Computed values

Compound; Space group; Method; Remark; ΔH_f [eV atom⁻¹]
orthorhombic Ag₂Cu₂OS; Cmm2, #35; SevenNet-l3i5 (machine-learned potential); doubtful: it relaxed to a cell whose proportions differ from the given one's by over 8%; -0.13
monoclinic ordered NiGe₀.₅Si₀.₅; Cm, #8; DFT (PBEsol); doubtful: it includes the strain energy of another functional's geometry; -0.43
orthorhombic TaTi₂RuO₈; Pmmm, #47; DFT (r2SCAN); -; -2.73
monoclinic Ru₂PtNiAl₄; Pm, #6; DFT (PBE); -; -0.43